First-principles data

the V3Mo3Si2 (10-10) surface [#155] (5.8 Å film) was studied in PBEsol, where its E_surf equals 3.09 J m⁻².
the BaAgZn2 (11-20) surface [#160] (9.0 Å film) was studied in PBEsol, where its E_surf equals 0.75 J m⁻².
the Mn2Ga2Si (0001) surface [#164] (14.9 Å film) was studied in CHGNet 0.3.0 (machine-learned potential), where its E_surf equals 0.51 J m⁻².
Within HSE06, the Mg4ZnGa (110) surface [#123] (9.2 Å film) (remark: doubtful: it includes the strain energy of another functional's geometry) is found to have an E_surf of 0.68 J m⁻².
the Sc6RuGe2 (10-10) surface [#189] (12.5 Å film) was studied in PET-MAD-S 1.6 (machine-learned potential), where its E_surf equals 1.25 J m⁻².
the NbMo3 (110) surface [#225] (11.2 Å film) was studied in r2SCAN, where its E_surf equals 2.94 J m⁻².
the ordered K0.5Na0.5CuTe (11-20) surface [#164] (11.0 Å film) was studied in LDA (remark: doubtful: it includes the strain energy of another functional's geometry), where its E_surf equals 0.53 J m⁻².
Within PET-OMat-S (machine-learned potential), the RbK2I3 (100) surface [#71] (10.0 Å film) is found to have an E_surf of 0.15 J m⁻².
the NiAl4 (110) surface [#139] (5.9 Å film) was studied in LDA, where its E_surf equals 1.50 J m⁻².
Within r2SCAN+rVV10, the Rh2Ni3 (001) surface [#71] (6.4 Å film) is found to have an E_surf of 2.62 J m⁻².
Within PBEsol, the ThRh2B2C (100) surface [#139] (7.7 Å film) is found to have an E_surf of 2.41 J m⁻².
Within r2SCAN, the HfZr2Ga2 (100) surface [#127] (10.8 Å film) is found to have an E_surf of 2.21 J m⁻².